Calculated properties

corundum (Al2O3), F_{O}-Hf_{Al} associate, charge -1, spin 1/2, about C1 symmetry, nucleus: F with 1 Al at 1.76 Å and 1 Hf at 2.11 Å, part of the defect, 2.11 Å from the atom with the most spin by hybrid DFT (HSE06) -> local spin population from Voronoi analysis 0.066 electrons, PAW-sphere s spin population of the atom 0.001 electrons, site-projected net spin of p character (PAW sphere) 0.024 electrons
gaseous P(NHMe)3, name: tris(methylamino)phosphine by binary-encounter-Bethe (BEB) theory on G0W0 levels//ωB97X-D3(BJ) (remark: not checked against measurements) -> position of the maximum in the electron ionisation cross-section 72 eV
amorphous indium gallium zinc oxide with an atomic ratio of In:Ga:Zn = 2:1:3, In atom (bonded to 6 O; 3.90 Å from the defect) at an O vacancy (charge +2; the missing O was bonded to 1 In and 3 Zn; nearest metals Zn at 1.9 Å, Zn at 2.1 Å, In at 2.5 Å, Zn at 2.6 Å and Zn at 3.1 Å) by HSE06 on r2SCAN geometries (remark: such values missed their lab check, which had only other elements; a learned potential made the glass) -> ¹¹⁵In nuclear quadrupole coupling constant (C_Q) -189 MHz
gaseous Ti(OMe)4(AsH3), name: (arsine)tetramethoxotitanium by PBE0-D3(BJ)//ωB97X-D3(BJ) (remark: not checked against measurements) -> vertical ionization potential 9.06 eV, adiabatic ionisation potential (AIP) for forming the cation as weakly bound fragments 7.09 eV, electron affinity (adiabatic, anion in loosely held pieces) 0.47 eV, VDE (fragmented anion, loosely held together) 1.31 eV
amorphous In-Ga-Zn oxide (In:Ga:Zn = 3:2:1), O atom (bonded to 2 In and 1 Ga; 3.67 Å from the defect) at an O vacancy (charge +2; the missing O was bonded to 1 In and 2 Ga; nearest metals In at 2.3 Å, Ga at 2.3 Å, Ga at 2.4 Å, In at 2.9 Å and In at 3.4 Å) by DFT (r2SCAN) (remark: not checked against measurements; a learned potential made the glass; includes a lasting rearrangement of the glass; without the cell's charged background, about 0.2 eV higher per unit of positive charge; with the core hole its sign may differ) -> ΔEB(O 1s, initial state) with respect to the pristine-film O average 0.03 eV, O 1s BE shift (initial state only, same atom, defective minus pristine) -0.05 eV
AuAl2 [Fm-3m], Br trapped at a vacancy of Al, Br next to 4 Au and 6 Al, including the vacancy's formation, Br taken from Br2 gas, removed Al referred to the pure element by DFT (r2SCAN) (remark: not checked against measurements) -> energy of solution ΔE_sol (ZPE not included) 2.34 eV, zero-point-corrected energy of solution ΔE_sol 2.35 eV
deprotonation of [Au(C5H7O2)(H2O)] to [Au(C5H7O2)(OH)]⁻ and H⁺ in aqueous solution, ligand, in any protonation state: acetylacetonate by ωB97M-V/SMD//B3LYP-D4 with 12 explicit outer waters plus a DLPNO-CCSD(T) correction found without them (remark: the same calculation in ωB97M-V/SMD missed its lab check; the method's mean absolute error on like measurements is 1.9 log units) -> acidity constant pK_a at 25 °C 8.7
amorphous indium-zinc oxide (1:5 In:Zn), O atom (bonded to 4 Zn; 3.90 Å from the defect) at an O vacancy (charge 0; the missing O was bonded to 1 In and 3 Zn; nearest metals Zn at 1.6 Å, Zn at 2.1 Å, Zn at 2.3 Å, In at 2.6 Å and Zn at 3.3 Å) by HSE06 on r2SCAN geometries (remark: such values missed their lab check; a learned potential made the glass) -> ¹⁷O quadrupole coupling constant (C_Q) 1.29 MHz
single Sr atom on freestanding 1H-MoSe2 monolayer with one Se vacancy in the top Se layer, adsorbed from below by r2SCAN+rVV10 -> net atomic charge of Sr from Bader analysis 1.53 e, Hirshfeld spin population of Sr, N↑ − N↓ 0.00 Bohr magnetons, net spin magnetization 2 Bohr magnetons, shortest strontium–selenium distance 2.87 angstrom, shortest strontium–molybdenum distance 3.62 angstrom
AlLi [Fd-3m], N_{i}-Vac_{Li} associate, in a hole beside the vacant site by RPBE + defect scattering theory (remark: not checked against measurements; less reliable, as a host atom has left its site) -> residual resistivity per atomic percent in the dilute limit 47.5 μΩ cm per at.%
gaseous ZnMe(OSiMe3), name: methyl(trimethylsiloxo)zinc by binary-encounter-Bethe (BEB) theory on G0W0 levels//ωB97X-D3(BJ) (remark: not checked against measurements) -> total ionization cross section at an incident electron energy of 10 eV 0.00399 Å², total ionization cross section at an incident electron energy of 12 eV 0.581 Å², total ionization cross section at an incident electron energy of 15 eV 2.58 Å², total ionization cross section at an incident electron energy of 20 eV 7.21 Å², total ionization cross section at an incident electron energy of 30 eV 13.8 Å², total ionization cross section at an incident electron energy of 50 eV 19.2 Å²
Sc at the Σ13 (431) symmetric tilt grain boundary about [-111] in bcc Mo, area per solute atom of 1.01 nm² by DFT (r2SCAN) (remark: not checked against measurements) -> E_seg^FS (substitutional site in bulk Mo → most stable site on either fracture surface, negative = bound) -1.27 eV